crystal, space group, case, theory, remark, result
In3Ga5Se5S3, P3m1, "neutral S-on-Se antisite (site 2 of 5), 64-atom cell", B1WC, -, calculated width of the largest electronic gap close to EF 1.570 eV; calculated HOMO-LUMO energy gap ΔEHL 1.570 eV
Br4Cs2Mg, I4/mmm, -, MACE-MPA-0+D3(BJ) (machine-learned potential), -, formation energy -1.98 eV/atom
InGa3Al4As8, C2, "neutral Ga vacancy (site 2 of 2), 32-atom cell, from the pure elements", hybrid DFT (HSE06), doubtful: it includes the strain energy of another functional's geometry, formation energy 4.22 eV
Mg4PdZn2, R-3m, "(0001) surface, 14.4 Å film", HISS, doubtful: it includes the strain energy of another functional's geometry, surface formation energy 0.75 J/m2
CdMgTe2, Cm, -, SOGGA, -, hole conductivity effective mass (directional harmonic mean) 0.281 m_e
magnesium germanide, P-62m, -, r2SCAN+SOC, -, V/N 19.9 Å^3/atom
CaLaPtSi, Pm, -, PET-OMAD-S (machine-learned potential), -, formation energy -0.91 eV/atom
Ag2Ti3, I4/mmm, "Pb-on-Ag substitution (Pb_Ag), 1 in 18", DFT-PBEsol, -, "near-Fermi-level density of states (DOS, window half-width ≈ 0.4 eV) 1.102 states/eV per atom"
CuIr2Nb, I4/mmm, "Fe-on-Cu substitution (Fe_Cu), 20% Fe", DFT-PBEsol, -, "near-Fermi-level density of states (DOS, window half-width ≈ 0.4 eV) 0.695 states/eV per atom; spin polarisation near the Fermi level -7.06 %; total magnetic moment per cell 2.655 μ_B; maximum site-projected spin moment 2.409 μ_B"
Al4As3B2Sb3, Cm, "Ge-on-Sb substitution (Ge_Sb) (site 2 of 3), 1 in 9", DFT-PBEsol, doubtful: it relaxed to a cell whose proportions differ from the given one's by over 8%, substitution energy E_sub 0.07 eV
BiLaO6Sc2, Pmm2, "neutral F interstitial (F_i), 30-atom cell", hybrid DFT (HSE06), -, largest displacement of a host atom 0.857 Å
Rb2TeO2F4, C2/m, "(110) surface, 20.7 Å film", DFT (r2SCAN), -, surface formation energy 0.21 J/m2
AgBa2Cu, P-1, "neutral C interstitial (C_i), 32-atom cell, from the pure elements", vdW-DF2, doubtful: it includes the strain energy of another functional's geometry, formation energy 1.27 eV
STe2Zn3, C222, -, DFT-PBEsol, -, calculated width of the largest electronic gap close to EF 0.322 eV; calculated HOMO-LUMO energy gap ΔEHL 0.322 eV
Ni2As, Fm-3m, -, DFT (LDA), doubtful: it includes the strain energy of another functional's geometry, formation energy -0.19 eV/atom
Cd2SSeTe3Zn3, Cm, -, DFT (r2SCAN), -, formation energy -0.62 eV/atom